Calculated properties

Task: estimate the DFT-r2SCAN result for Al6 Ti1 W1 (P4/mmm).
Answer: plasma energy in r2SCAN 2.15 eV, resistivity at 300 K of a square wire 8 nm wide in r2SCAN 79.4 μΩ cm, phonon-limited resistivity at 77 K by Ziman's formula in r2SCAN 3.71 μΩ cm, rise of the phonon-limited resistivity with temperature at 300 K in r2SCAN 0.41 % per K, Drude lifetime of the electrons at 300 K in r2SCAN 27.6 fs and ratio of the highest to the lowest resistivity by direction 1.03

Q: What does DFT-r2SCAN give for LiNi2P2 (I4/mmm)?
A: The plasma energy in r2SCAN is 4.52 eV, the resistivity at 300 K of a square wire 8 nm wide in r2SCAN is 34.0 μΩ cm, the phonon-limited resistivity at 77 K by Ziman's formula in r2SCAN is 2.74 μΩ cm, the rise of the phonon-limited resistivity with temperature at 300 K in r2SCAN is 0.39 % per K, the Drude lifetime of the electrons at 300 K is 11.4 fs and the ratio of the highest to the lowest resistivity by direction in r2SCAN is 1.2.

Task: estimate the DFT-r2SCAN result for SbTe2 (P-3m1).
Answer: plasma energy in r2SCAN 3.56 eV, resistivity at 300 K of a square wire 8 nm wide in r2SCAN 77.7 μΩ cm, phonon-limited resistivity at 77 K by Ziman's formula in r2SCAN 14.88 μΩ cm, rise of the phonon-limited resistivity with temperature at 300 K in r2SCAN 0.34 % per K, Drude lifetime of the electrons at 300 K in r2SCAN 5.9 fs and ratio of the highest to the lowest resistivity by direction 2.01

Q: What does DFT-r2SCAN give for Ca1 In4 Ir1 (Pmma)?
A: The plasma energy in r2SCAN is 3.53 eV, the resistivity at 300 K of a square wire 8 nm wide in r2SCAN is 30.6 μΩ cm, the phonon-limited resistivity at 77 K by Ziman's formula is 4.05 μΩ cm, the rise of the phonon-limited resistivity with temperature at 300 K in r2SCAN is 0.347 % per K, the Drude lifetime of the electrons at 300 K in r2SCAN is 19.3 fs and the ratio of the highest to the lowest resistivity by direction in r2SCAN is 2.24.

Q: What does DFT-r2SCAN give for CaCu5-type SrCu5?
A: The plasma energy in r2SCAN is 5.86 eV, the resistivity at 300 K of a square wire 8 nm wide in r2SCAN is 13.0 μΩ cm, the phonon-limited resistivity at 77 K by Ziman's formula in r2SCAN is 1.82 μΩ cm, the rise of the phonon-limited resistivity with temperature at 300 K in r2SCAN is 0.35 % per K, the Drude lifetime of the electrons at 300 K in r2SCAN is 13.8 fs and the ratio of the highest to the lowest resistivity by direction is 2.10.

Q: What does DFT-r2SCAN give for La2 Li1 Sn4 (Amm2)?
A: The plasma energy in r2SCAN is 3.43 eV, the resistivity at 300 K of a square wire 8 nm wide in r2SCAN is 49.9 μΩ cm, the phonon-limited resistivity at 77 K by Ziman's formula in r2SCAN is 7.94 μΩ cm, the rise of the phonon-limited resistivity with temperature at 300 K in r2SCAN is 0.345 % per K, the Drude lifetime of the electrons at 300 K in r2SCAN is 10.9 fs and the ratio of the highest to the lowest resistivity by direction is 5.90.

Q: What does DFT-r2SCAN give for BaHg2 (P6/mmm)?
A: The plasma energy in r2SCAN is 4.15 eV, the phonon-limited resistivity at 77 K by Ziman's formula in r2SCAN is 11.51 μΩ cm, the rise of the phonon-limited resistivity with temperature at 300 K in r2SCAN is 0.34 % per K, the Drude lifetime of the electrons at 300 K in r2SCAN is 5.9 fs, the ratio of the highest to the lowest resistivity by direction is 1.00 and the phonon-limited resistivity at 300 K along the best direction is 48.02 μΩ cm.

Q: What does DFT-r2SCAN give for Ni3ZnN (Pm-3m)?
A: The plasma energy in r2SCAN is 3.73 eV, the resistivity at 300 K of a square wire 8 nm wide in r2SCAN is 75.0 μΩ cm, the phonon-limited resistivity at 77 K by Ziman's formula in r2SCAN is 10.49 μΩ cm, the rise of the phonon-limited resistivity with temperature at 300 K in r2SCAN is 0.36 % per K, the Drude lifetime of the electrons at 300 K is 6.0 fs and the ratio of the highest to the lowest resistivity by direction in r2SCAN is 1.

Task: estimate the DFT-r2SCAN result for Na1 Sn5 (P-42_1m).
Answer: plasma energy in r2SCAN 4.36 eV, resistivity at 300 K of a square wire 8 nm wide in r2SCAN 35.2 μΩ cm, phonon-limited resistivity at 77 K by Ziman's formula in r2SCAN 8.54 μΩ cm, rise of the phonon-limited resistivity with temperature at 300 K in r2SCAN 0.341 % per K, Drude lifetime of the electrons at 300 K in r2SCAN 6.7 fs and ratio of the highest to the lowest resistivity by direction 10.55

Task: estimate the DFT-r2SCAN result for Au1 In2 Zr1 (P4/mmm).
Answer: plasma energy in r2SCAN 4.62 eV, resistivity at 300 K of a square wire 8 nm wide in r2SCAN 31.5 μΩ cm, phonon-limited resistivity at 77 K by Ziman's formula in r2SCAN 4.33 μΩ cm, rise of the phonon-limited resistivity with temperature at 300 K in r2SCAN 0.346 % per K, Drude lifetime of the electrons at 300 K in r2SCAN 10.8 fs and ratio of the highest to the lowest resistivity by direction in r2SCAN 1.33

Task: estimate the DFT-r2SCAN result for Li2PdSb (F-43m).
Answer: plasma energy in r2SCAN 6.02 eV, resistivity at 300 K of a square wire 8 nm wide in r2SCAN 26.5 μΩ cm, phonon-limited resistivity at 77 K by Ziman's formula in r2SCAN 2.61 μΩ cm, rise of the phonon-limited resistivity with temperature at 300 K in r2SCAN 0.36 % per K, Drude lifetime of the electrons at 300 K in r2SCAN 9.5 fs and ratio of the highest to the lowest resistivity by direction in r2SCAN 1

Q: What does DFT-r2SCAN give for LaNi4Ga (P-6m2)?
A: The plasma energy in r2SCAN is 3.68 eV, the resistivity at 300 K of a square wire 8 nm wide in r2SCAN is 23.1 μΩ cm, the phonon-limited resistivity at 77 K by Ziman's formula in r2SCAN is 4.80 μΩ cm, the rise of the phonon-limited resistivity with temperature at 300 K in r2SCAN is 0.36 % per K, the Drude lifetime of the electrons at 300 K in r2SCAN is 13.4 fs and the ratio of the highest to the lowest resistivity by direction is 2.65.